When CrAuTe₂ [No. 164] is calculated with LDA (VWN), the DOS near EF (about ±0.4 eV) is 0.452 states/eV per atom and the highest spin moment of any atom is 3.278 μ_B. When Sn₂PbC₃ [No. 156] is calculated with HSE (remark: doubtful: the pseudopotential, basis or grid may have caused an error), the calculated band gap is 1.71 eV. When W₃Nb₂ [No. 69] (biaxial ε∥ = -3%, (001) plane) is calculated with AM05, the DOS near EF (about ±0.2 eV) is 0.487 states/eV per atom, the strain energy is 42.27 meV/atom and the average in-plane stress (σxx + σyy)/2 (tensile > 0) is -14.66 GPa. We ran MACE-MPA-0 (machine-learned potential) on Pb₃Sn₂SSe₄ [No. 8] and found that its V/N is 28.8 Å^3/atom.